First-principles data

When Ba2SrTi3O9 (P-3m1, trigonal) is calculated with SevenNet-0 (machine-learned potential) (remark: doubtful: the cell and its end members may not have kept one structure), the energy of mixing from BaTiO3 and SrTiO3 in the Pm-3m structure is 4.861 meV/atom.